First-principles data

[r²SCAN] BaPd (P63/mmc, hexagonal): width of the hyperbolic range of photon energy = 0.00 eV, chroma C* = 7, lightness L* = 69, redness a* = 2, yellowness b* = 6, least plasma energy over polarisations = 1.95 eV
[r²SCAN] Li4SiB2 (P-6m2): width of the hyperbolic range of photon energy = 0.95 eV, chroma C* = 7, lightness L* = 83, redness a* = -4, yellowness b* = 6, least plasma energy over polarisations = 2.66 eV
[r²SCAN] GeTa2SbS4 (P-3m1, trigonal): width of the hyperbolic range of photon energy = 0.59 eV, chroma C* = 10, lightness L* = 72, redness a* = 8, yellowness b* = 5, least plasma energy over polarisations = 1.99 eV
[r²SCAN] Ni2Al3Ge (Pnma, orthorhombic): width of the hyperbolic range of photon energy = 0.00 eV, chroma C* = 12, lightness L* = 68, redness a* = 11, yellowness b* = -5, least plasma energy over polarisations = 5.69 eV
[r²SCAN+rVV10] gallium antimonide (Pbcm, orthorhombic): width of the hyperbolic range of photon energy = 0.00 eV, chroma C* = 1, lightness L* = 83, redness a* = 0.00, yellowness b* = -1, least plasma energy over polarisations = 0.97 eV
[r²SCAN] TbNi4Au (F-43m, cubic): width of the hyperbolic range of photon energy = 0.00 eV, chroma C* = 8, lightness L* = 84, redness a* = -2, yellowness b* = 7, least plasma energy over polarisations = 3.24 eV
[r²SCAN] CaLa2PdAu5In3 (I-4m2): width of the hyperbolic range of photon energy = 0.00 eV, chroma C* = 26, lightness L* = 85, redness a* = -1, yellowness b* = 26, least plasma energy over polarisations = 4.81 eV
[r²SCAN+rVV10] Li4In11Sb (I4/mmm, tetragonal): width of the hyperbolic range of photon energy = 0.00 eV, chroma C* = 1, lightness L* = 94, redness a* = 0.00, yellowness b* = 1, least plasma energy over polarisations = 6.39 eV
[r²SCAN+rVV10] Ba3La2Ge2Te4 (R3m, rhombohedral): width of the hyperbolic range of photon energy = 0.19 eV, chroma C* = 8, lightness L* = 55, redness a* = 3, yellowness b* = -7, least plasma energy over polarisations = 0.45 eV
[r²SCAN+rVV10] Li3Y4MgSn4Bi4 (P-4m2, tetragonal): width of the hyperbolic range of photon energy = 0.00 eV, chroma C* = 11, lightness L* = 69, redness a* = 9, yellowness b* = -6, least plasma energy over polarisations = 1.54 eV
[r²SCAN] Li2SiSb (P4/mmm, tetragonal): width of the hyperbolic range of photon energy = 1.20 eV, chroma C* = 7, lightness L* = 82, redness a* = 7, yellowness b* = 1, least plasma energy over polarisations = 5.43 eV
[r²SCAN] U2Mn2C3 (C2/m, monoclinic): width of the hyperbolic range of photon energy = 0.00 eV, chroma C* = 4, lightness L* = 79, redness a* = 0.00, yellowness b* = 4, least plasma energy over polarisations = 0.97 eV
[r²SCAN] MgTi3N4 (I4/mmm, tetragonal): width of the hyperbolic range of photon energy = 0.20 eV, chroma C* = 7, lightness L* = 53, redness a* = 6, yellowness b* = -5, least plasma energy over polarisations = 3.65 eV
[r²SCAN] Hf4C3Cl2 (P-3m1, trigonal): width of the hyperbolic range of photon energy = 0.33 eV, chroma C* = 13, lightness L* = 59, redness a* = 0.00, yellowness b* = 13, least plasma energy over polarisations = 0.43 eV
[r²SCAN] Mg2Ga (Pnnm, orthorhombic): width of the hyperbolic range of photon energy = 0.00 eV, chroma C* = 1, lightness L* = 92, redness a* = 0.00, yellowness b* = -1, least plasma energy over polarisations = 6.71 eV
[r²SCAN] Sc2SiSe (Cmcm, orthorhombic): width of the hyperbolic range of photon energy = 0.00 eV, chroma C* = 5, lightness L* = 68, redness a* = 4, yellowness b* = 3, least plasma energy over polarisations = 2.04 eV
[r²SCAN+rVV10] B2 ScCu: width of the hyperbolic range of photon energy = 0.00 eV, chroma C* = 16, lightness L* = 68, redness a* = 6, yellowness b* = 15, least plasma energy over polarisations = 5.60 eV
[r²SCAN] V2CCl2 (P-3m1, trigonal): width of the hyperbolic range of photon energy = 0.00 eV, chroma C* = 7, lightness L* = 64, redness a* = 7, yellowness b* = 1, share of sunlight that a flat surface absorbs = 63 %
[r²SCAN] zirconium silicon selenide (P4/nmm, tetragonal): width of the hyperbolic range of photon energy = 0.13 eV, chroma C* = 2, lightness L* = 71, redness a* = -1, yellowness b* = 1, least plasma energy over polarisations = 1.29 eV
[r²SCAN] Na7SrMgPd (P4mm): width of the hyperbolic range of photon energy = 0.00 eV, chroma C* = 7, lightness L* = 93, redness a* = -2, yellowness b* = 6, least plasma energy over polarisations = 4.50 eV
[r²SCAN+rVV10] CuAlOTe (P4/nmm, tetragonal): width of the hyperbolic range of photon energy = 0.15 eV, chroma C* = 12, lightness L* = 64, redness a* = -3, yellowness b* = -11, least plasma energy over polarisations = 1.46 eV
[r²SCAN+rVV10] Mg2ScS3 (P-3m1, trigonal): width of the hyperbolic range of photon energy = 0.88 eV, chroma C* = 29, lightness L* = 55, redness a* = -15, yellowness b* = 25, least plasma energy over polarisations = 0.08 eV
[r²SCAN] Zn3Ta2N3 (R-3m, rhombohedral): width of the hyperbolic range of photon energy = 0.00 eV, chroma C* = 8, lightness L* = 70, redness a* = -7, yellowness b* = 3, least plasma energy over polarisations = 2.72 eV
[r²SCAN] YGe4 (Cmmm, orthorhombic): width of the hyperbolic range of photon energy = 0.00 eV, chroma C* = 2, lightness L* = 87, redness a* = 1, yellowness b* = 2, least plasma energy over polarisations = 2.99 eV
[r²SCAN] TiB4 (Immm): width of the hyperbolic range of photon energy = 0.00 eV, chroma C* = 1, lightness L* = 74, redness a* = 0.00, yellowness b* = 0.0, least plasma energy over polarisations = 3.58 eV
[r²SCAN+rVV10] GaBi (P4/nmm): width of the hyperbolic range of photon energy = 0.00 eV, chroma C* = 11, lightness L* = 80, redness a* = 1, yellowness b* = -11, least plasma energy over polarisations = 3.16 eV
[r²SCAN] SrMg2Pd2 (I4/mmm, tetragonal): width of the hyperbolic range of photon energy = 0.00 eV, chroma C* = 9, lightness L* = 84, redness a* = 2, yellowness b* = 9, least plasma energy over polarisations = 5.08 eV
[r²SCAN] VRu2Rh8Ir (Pmm2): width of the hyperbolic range of photon energy = 0.00 eV, chroma C* = 1, lightness L* = 88, redness a* = 1, yellowness b* = 1, least plasma energy over polarisations = 3.51 eV
[r²SCAN] PbIn8O8 (Fm-3m, cubic): width of the hyperbolic range of photon energy = 0.00 eV, chroma C* = 33, lightness L* = 53, redness a* = 30, yellowness b* = -14, least plasma energy over polarisations = 2.74 eV
[r²SCAN] Na8CaPd (Cmcm, orthorhombic): width of the hyperbolic range of photon energy = 0.00 eV, chroma C* = 7, lightness L* = 94, redness a* = -1, yellowness b* = 7, least plasma energy over polarisations = 4.14 eV
[r²SCAN] Mo2C8O2NCl4 (P2/m, monoclinic): width of the hyperbolic range of photon energy = 1.52 eV, chroma C* = 7, lightness L* = 55, redness a* = 5, yellowness b* = 5, least plasma energy over polarisations = 0.12 eV
[r²SCAN] HgIn (I41md, tetragonal): width of the hyperbolic range of photon energy = 0.00 eV, chroma C* = 1, lightness L* = 92, redness a* = 0.00, yellowness b* = 1, least plasma energy over polarisations = 7.20 eV